Simulation summary

HSE06 hybrid DFT predicts that the F dopant at the O site of amorphous In-Ga-O with cation ratio In:Ga = 3:1 (at an O site originally bonded to Ga at 1.91 Å, In at 2.20 Å, In at 2.21 Å, In at 2.33 Å, Fermi level at the conduction band minimum, against ½F2 and ½O2) (remark: a learned potential made the glass; not checked against measurements; one site in one model; includes a lasting rearrangement of the glass) has a ΔEf (charge +1) of -0.90 eV.

rev-vdW-DF2 predicts that NH_ads on rhodium (100) (remark: this method missed its lab check) has a formation energy referenced to gas-phase NH₃ and H₂ of -0.46 eV.

rev-vdW-DF2 gives SiH on Si/Ti-terminated Ti₅Si₃(0001) (remark: this method missed its lab check; the program warned about an electronic state) a formation energy referenced to gas-phase SiH₄ and H₂ of -0.92 eV.

rev-vdW-DF2 gives OH on the (110) surface of molybdenum precovered with 7.1 CO species per nm² (1.12 nm² cell) (remark: this method missed its lab check on clean surfaces) a formation energy referenced to gas-phase H₂O and H₂ of -1.44 eV and a shift in adsorption energy vs. the clean surface (positive if weaker) of -0.03 eV.

HSE06 hybrid DFT gives interstitial O near the interface of amorphous Al2O3 on amorphous InGaZnO4 (1.5 Å into the amorphous InGaZnO4 from interface 2, bonded to 1 Al + 1 O at charge 0, bonded to 1 Al + 2 In at charge -2, Fermi level at the VBM of amorphous InGaZnO4, against O2 molecules) (remark: one site in one model; includes a wider rearrangement of the stack; not converged with the cell's size; not checked against measurements) a ΔEf, charge state -2 of 4.15 eV.

r2SCAN+rVV10//rev-vdW-DF2 gives CH2CHCH2 adsorbed on Si-terminated PtSi(011) (axes b < a < c) precovered with 15.8 Si per nm² (1.58 nm² cell) (remark: the same calculation in rev-vdW-DF2 missed its lab check on clean surfaces; the surface itself rearranges; the search may have missed a lower arrangement of the layer) a formation energy referenced to gas-phase CH₄ and H₂ of 1.99 eV and a shift in adsorption energy vs. the clean surface (positive if weaker) of 0.24 eV.

optB88-vdW//rev-vdW-DF2 predicts that cyclo[C(CCH2)CCHCHCH] adsorbed on Co/Si-terminated CoSi2(110) (remark: the same calculation in rev-vdW-DF2 missed its lab check) has a formation energy referenced to gas-phase CH₄ and H₂ of 7.41 eV.

HSE06 (relaxed in HSE06) gives N on O's site in amorphous In-Zn oxide (In:Zn = 1:2) (at an O site originally bonded to Zn at 1.94 Å, In at 2.17 Å, In at 2.17 Å, Zn at 2.32 Å, Fermi level at the conduction band minimum, against ½N2 and ½O2) (remark: a learned potential made the glass; not checked against measurements, and a related check on crystals missed; one site in one model; includes a lasting rearrangement of the glass) a ΔEf (charge +1) of 5.66 eV and a ΔEf (charge -1) of 4.31 eV.

optB88-vdW//rev-vdW-DF2 predicts that CHCHCHCHCCH_ads on iridium (100) (remark: the same calculation in rev-vdW-DF2 missed its lab check) has a formation energy referenced to gas-phase CH₄ and H₂ of 4.08 eV.

r2SCAN+rVV10//rev-vdW-DF2 gives adsorbed atomic H on Al/Co-terminated, (110)-oriented CoAl predosed with O to a coverage of 4.4 × 10¹⁴ atoms/cm² (0.91 nm² cell) (remark: the same calculation in rev-vdW-DF2 missed its lab check on clean surfaces; the energy of spin polarization is rev-vdW-DF2's; the layer rearranges into a lower form than its reference; the slab's lower magnetic state isn't used) a formation energy relative to H₂(g) of -0.91 eV and a shift in adsorption energy vs. the clean surface (positive if weaker) of -0.05 eV.

rev-vdW-DF2 predicts that the CH₂CHCH₂–NiSi(010) adsorption system (nickel/silicon surface termination, Miller indices in the b < a < c setting) (remark: this method missed its lab check) has a formation energy referenced to gas-phase CH₄ and H₂ of 1.59 eV.

HSE06 hybrid DFT predicts that near-interface Zn_Si in an a-SiO₂/a-InGaZnO₄ stack (1.1 Å into the amorphous SiO2 from interface 1, at a site bonded to 4 O, Fermi level at the VBM of amorphous InGaZnO4, against hcp Zn and Si) (remark: one site in one model; not converged with the cell's size; a hybrid's energy for a metal is a doubtful reference; not checked against measurements) has a ΔEf, charge state +2 of 6.90 eV and a ΔEf, charge state +1 of 6.96 eV.